{"compound": "Ag4Cu3(100) surface", "space_group": "I4mm", "system": "4.2 Å film", "method": "HSE06 hybrid DFT", "vacuum work function [eV]": 4.07}
{"compound": "Zr2TiC2", "space_group": "C2/m", "method": "PBEsol+DMFT", "largest long-lived d-shell local moment in the paramagnetic state [μ_B]": 0.086, "maximum equal-time d-shell moment [μ_B]": 1.537, "quasiparticle mass renormalisation": 1.072}
{"compound": "NbMo4SSe9", "system": "neutral Mo-on-Se antisite (site 2 of 5) in a sheet, 30-atom cell", "method": "r²SCAN+SOC", "DOS near EF (about ±0.4 eV) [states/eV per atom]": 0.105}
{"compound": "Pd9Sn2Bi", "space_group": "P4/mmm", "system": "Al-for-Sn substitution, 1 in 4", "method": "BEEF-vdW", "remark": "doubtful: the average over energy may be far from the value at the Fermi level itself, and can even change the other way", "DOS near EF (about ±0.4 eV) [states/eV per atom]": 0.325}